Simulation summary

Task: estimate the r²SCAN result for LaYMo2N6 (space group Pm) (remark: doubtful: the cell and its end members may not have kept one structure).
Answer: formation energy referenced to the P21/m phases of YMoN3 and LaMoN3 18.12 meV per atom